We ran r2SCAN+D3(BJ)-ATM on In4SiGe3O14 in R-3m (remark: doubtful) and found that its harmonic average of the effective mass of holes over crystal directions is 4.642 m_e.
We ran MVS on Sr$_3$PbS$_4$ in Pm-3m, #221 and found that its harmonic average of the effective mass of holes over crystal directions is 0.150 m_e.
We ran DFT (PBEsol) on BaZnOSe in P63mc and found that its harmonic average of the effective mass of holes over crystal directions is 0.399 m_e, its Voigt–Reuss–Hill shear modulus is 25.00 GPa, its Young's modulus (Voigt–Reuss–Hill average) is 65.30 GPa, its elastic tensor component C$_{11}$ is 96.19 GPa and its elastic tensor component C$_{12}$ is 50.22 GPa.
When ordered In$_{0.2}$Ga$_{0.8}$As in R3m, #160 is calculated with r2SCAN+SOC, the harmonic average of the effective mass of holes over crystal directions is 0.087 m_e.
We ran AK13 on ordered AgTlS$_{1.5}$Se$_{0.5}$ in C2, #5 (remark: doubtful: the gap is so narrow that the bands may be inverted) and found that its harmonic average of the effective mass of holes over crystal directions is 0.184 m_e.
When LaBiAl$_2$O$_6$ in I4mm, #107 is calculated with r2SCAN meta-GGA (remark: doubtful), the harmonic average of the effective mass of holes over crystal directions is 1.128 m_e.
We ran PBEsol+D3(BJ) on AlIn2B2As5 in Cm (remark: doubtful: the gap is so narrow that the bands may be inverted) and found that its harmonic average of the effective mass of holes over crystal directions is 0.068 m_e.
When CsLi2Sb in Pmmn is calculated with DFT (PBEsol) (remark: doubtful), the harmonic average of the effective mass of holes over crystal directions is 0.355 m_e.